r²SCAN predicts that an atomically thin sheet of Hf2TiSe6 has a CBM depth below vacuum of 5.2 eV. r²SCAN predicts that an atomically thin sheet of ordered Sn0.5Si0.5SSe (+1.5% biaxial strain in its plane) has a calculated Eg of 0.6 eV. PBE+D3(BJ) gives ScAgBr4 (P2/m) (-2.4% uniaxial strain along [001]) a cell volume per atom of 28 Å3/atom. r2SCAN+D3(BJ)-ATM predicts that KZnLaH6 (P3m1) (+4.5% shear strain between [0001] and [1-100]) has a calculated minimum direct band gap of 2.033 eV. PBE predicts that SrTiPt2Ga2 (Imm2) has an a-axis lattice constant of 3.791 Å, a unit-cell parameter b of 8.602 Å, a c-axis lattice parameter of 7.384 Å, a crystallographic density Dx of 9.173 g/cc, an average nearest-neighbor distance of 2.687 Å and a shortest Sr–neighbor distance in the first coordination shell of 3.143 Å. SevenNet-l3i5 (machine-learned potential) predicts that CoAgAl2 (P4/mmm) has an elastic modulus C44 of 20.28 GPa, a Poisson's ratio (Voigt–Reuss–Hill average) of 0.381, a longitudinal wave speed cL in a polycrystal of 5.159 km s⁻¹, a polycrystalline transverse sound velocity of 2.265 km s⁻¹ and an elastic Debye temperature θD of 315.5 K. bond-order (force field) gives ZnTe (F-43m) (-0.75% biaxial strain in the (001) plane) an energy relative to the unstrained structure of 0.664 meV atom⁻¹ and a mean biaxial stress (tension positive) of -0.523 GPa. PET-OMat-S (machine-learned potential) predicts that Ni4AgZn5 (P4/mmm) (-0.75% uniaxial strain along [110]) has a cell volume per atom of 13 Å3/atom. Measurements on SiO2 (P3221) find a formation enthalpy of -910.94 kJ/mol, or -3.1471 eV/atom (alpha quartz). PBE predicts that alpha-quartz SiO2 (P3221) has a formation energy per atom of -2.7 eV per atom. MACE-MPA-0+D3(BJ) (machine-learned potential) gives SnSi2C3 (P3m1) a cell volume per atom of 12 Å3/atom. MACE-MPA-0 (machine-learned potential) predicts that Mn6RuPd (P-6m2) (+1.5% biaxial strain in the (0001) plane, other dimensions held) has an energy relative to the unstrained structure of 4.031 meV atom⁻¹ and a mean biaxial stress (tension positive) of 3.303 GPa. LDA gives an atomically thin sheet of AsSbSTe2 (remark: doubtful) an E_vac − E_VBM of 5.9 eV.